DFT results

Task: estimate the TASK result for half-Heusler NbIrGe.
Answer: electron effective mass m* 0.25 m₀

Q: What does DFT-PBEsol give for tetragonal AuCuAl2Se4 (space group No. 82)?
A: The electron effective mass m* is 0.08 m₀.

Q: What does PBEsol+D3(BJ) give for trigonal GaPSiS (space group No. 156) (remark: doubtful: the gap is so narrow that the bands may be inverted)?
A: The electron effective mass m* is 0.36 m₀.

Q: What does DFT-r2SCAN give for K3ClI2 (space group P-3m1)?
A: The electron effective mass m* is 0.38 m₀.

Task: estimate the HLE16 result for monoclinic Rb2Cs2Zn4As3P (space group No. 8).
Answer: electron effective mass m* 0.12 m₀

Q: What does DFT-PBEsol give for trigonal CdHgZn2Te4 (space group No. 156) (remark: doubtful: the gap is so narrow that the bands may be inverted)?
A: The electron effective mass m* is 0.03 m₀.

Q: What does DFT (LDA) give for cubic BaSrAuP (space group No. 216)?
A: The electron effective mass m* is 0.12 m₀.

Q: What does GAM give for rhombohedral Cs2Ge2O3 (space group No. 166)?
A: The electron effective mass m* is 0.27 m₀.